## Hf₃Br₂Cl₄ (No. 156), -2.25% biaxial strain parallel to (0001), zero out-of-plane strain
HSE06+D3 results
computed lowest direct bandgap: 2.061 eV
direction-averaged hole mass m_h (harmonic mean): 0.516 m₀
mean in-plane stress σ_∥ (positive = tensile): -4.513 GPa

## Cd4ZnSTeSe3 (C2), +0.8% uniaxial strain along [010]
M11 results
computed lowest direct bandgap: 6.498 eV

## Sc₆SiC₂I₆ (No. 12)
r²SCAN+D3(BJ) results
computed lowest direct bandgap: 0.758 eV

## Cd₃MgS₂Se₂ (No. 65), +1% [010] uniaxial strain, lateral dimensions fixed
r2SCAN results
remark: doubtful: the gap is so narrow that the bands may be crossed or inverted
computed lowest direct bandgap: 0.134 eV